{"formula": "NbCoSi", "sg": "F-43m, no. 216", "case": "Ni-on-Co substitution, substitution level 1/16", "xc": "hybrid DFT (HSE06)", "remark": "doubtful", "M_tot per cell [μB]": 0.169, "highest spin magnetic moment among all atomic sites [μB]": 0.015}
{"formula": "SnSi3CGe3", "sg": "Amm2", "case": "In substituting for Si (4-fold site), 1 in 12", "xc": "AM05", "DOS near E_F (about ±0.4 eV) [states/eV per atom]": 0.262}
{"formula": "BaCoF6", "sg": "R-3m, no. 166", "case": "(11-20)-oriented surface, film 3.6 angstroms in thickness", "xc": "hybrid DFT (HSE06)", "E_vac − E_VBM [eV]": 9.98}
{"formula": "columbium", "sg": "P6_3/mmc, no. 194", "case": "(10-10)-oriented surface, film 14.1 angstroms in thickness", "xc": "r2SCAN+rVV10", "surface energy σ [J/m²]": 2.53, "measured": "Nb (Im-3m): mean surface energy = 2.1 J/m² (high temperature, printed temperature unit doubtful)"}